At the r²SCAN level, AuCu2GaSe4 (space group I-42m, tetragonal) (-1% isotropic strain within the (100) plane) shows a volume of 22.1 Å³/atom.

At the rev-vdW-DF2 level, F3PS (space group Pnma, orthorhombic) (remark: doubtful) shows a hole mass (harmonic mean over directions) of 1.705 m_e.

According to HSE06, Hg3S4Se2Zn3 (space group P3m1, trigonal) (uniaxial [11-20] strain of +0.75%) has a lattice constant a of 4.060 Å, a lattice constant c of 20.12 Å, a density of 6.235 g/cm³, a mean distance to the nearest neighbour of 2.457 Å, a shortest distance from Zn to its first shell of neighbours of 2.337 Å and a longest distance from Zn to its first shell of neighbours of 2.485 Å.

According to r²SCANh, CClP (space group I4mm) (at 1.5 GPa) has a theoretical smallest direct gap of 3.904 eV.